r²SCAN gives the (100) tetragonal BaIr2GaSn surface (#129) (film 8.9 angstroms in thickness) a surface energy per unit area of 0.99 J m⁻². r²SCAN predicts that the (11-20) trigonal CaRu2O6 surface (#162) (film 7.8 angstroms in thickness) has a WF of 5.14 eV. r²SCAN gives a neutral Cr-on-Al antisite in cubic CrAl (#227) (32-atom supercell) (remark: doubtful) a total magnetization of the cell of 2.999 μ_B and a highest spin moment of any atom of 3.215 μ_B. DFT-LDA gives Ga6AlSn (P4/mmm) (remark: doubtful) an average DOS within approximately ±0.4 eV of the Fermi level of 0.483 states/eV per atom. HSE gives a neutral missing Te atom (next to 3 Cd and 3 Pb) in monoclinic Pb4CdSTe4 (#12) (30-atom host supercell, chemical potentials taken from the elemental phases) (remark: doubtful: it includes the strain energy of another functional's geometry) an E_form of 2.08 eV. MS0 predicts that a neutral Hf-on-Zn antisite in HfWZn4 (F-43m) (24-atom cell, from the pure elements) (remark: doubtful: it includes the strain energy of another functional's geometry) has an E_form of 0.92 eV. HSE gives a neutral Se-on-Pb antisite (site 2 of 2) in MgPb2Sn2Se5 (Imm2) (30-atom cell) a calculated largest Eg near the Fermi energy of 0.734 eV and a calculated electronic gap between occupied and empty levels of 0.734 eV. r²SCAN predicts that a neutral Ga-on-Mg antisite in tetragonal Mg2Ga5 (#139) (28-atom supercell) (remark: doubtful) has an average DOS within approximately ±0.4 eV of the Fermi level of 0.245 states/eV per atom. HSE predicts that a S dopant on a Se site in rhombohedral YScSe2 (#166) (1 of 14 replaced) has an average DOS within approximately ±0.4 eV of the Fermi level of 0.379 states/eV per atom. AM05 gives RbK2SbBr6 (R3) a calculated largest Eg near the Fermi energy of 3.137 eV and a calculated electronic gap between occupied and empty levels of 3.137 eV. MACE-MPA-0 (machine-learned potential) gives an O dopant on a S site in tetragonal ordered PtS0.5Se0.5 (#115) (1 of 8 replaced) an energy of substitution of 0.63 eV. PBEsol+DMFT gives tetragonal Y2NbFeSi2 (#115) a largest lasting magnetic moment of any d shell in the paramagnetic regime of 1.441 μ_B and a largest equal-time local magnetic moment of any d shell of 2.203 μ_B. HISS gives a slab model of the (001) surface of Mg6Pt5Ag (film thickness ca. 14 Å, Miller indices {101} referred to the underlying tetragonal lattice) a WF of 4.26 eV. r²SCAN gives a P dopant on an O site in cubic Ru4Cu3O12 (#204) (1 of 24 replaced) (remark: doubtful: a label or description may not fit the structure that was computed) a mean dopant-site bond length (CN = 3) of 1.981 Å. optPBE-vdW predicts that orthorhombic PtAgGa2 (#26) (remark: doubtful) has an average DOS within approximately ±0.4 eV of the Fermi level of 0.295 states/eV per atom. HSEsol gives the (11-20) surface of TiTa6Nb2 (P-3m1) (6.9 Å film) a WF of 4.99 eV. SevenNet-l3i5+D3(BJ) (machine-learned potential) predicts that a F dopant on an O site (1-fold site) in tetragonal BaH5O3Br (#129) (1 of 12 replaced) has an energy of substitution of -0.21 eV. GGA-PBEsol predicts that a neutral Ba vacancy in Ba2PI (R-3m) (28-atom cell) has a calculated largest Eg near the Fermi energy of 1.159 eV and a calculated electronic gap between occupied and empty levels of 0.190 eV. HISS gives Mg substituting for Sn in Pd5SnGe (P4/mmm) (1 in 4) an average DOS within approximately ±0.4 eV of the Fermi level of 0.161 states/eV per atom. WC gives a K dopant on a Cs site (site 3 of 4) in triclinic Cs2PbO2 (#2) (1 of 16 replaced) (remark: doubtful: it includes the strain energy of another functional's geometry) an energy of substitution of 0.18 eV. r2SCAN+D4 gives monoclinic RbAuSeS2 (#15) (remark: doubtful) a direction-averaged hole mass mh (harmonic mean) of 1.243 m0. GGA-PBEsol predicts that a slab model of the (110) surface of MnAl4 (~9 Å slab cut parallel to {210} of the cubic parent structure, with Tl occupying the outermost Al sites) has a mean nearest-neighbour (NN) spacing of 2.651 Å, a vertical distance between the top and bottom atoms of 9.311 Å and a distance from a substituent to the closest unsubstituted atom of the slab of 2.968 Å. r²SCAN predicts that the (010) orthorhombic RuCo4Ni surface (#38) (film 6.3 angstroms in thickness) has a magnetic moment of 1.66 μB per atom. HSE predicts that tetragonal Ni2AgSi (#123) (remark: doubtful: it includes the strain energy of another functional's geometry) has an enthalpy of formation of -0.27 eV atom⁻¹.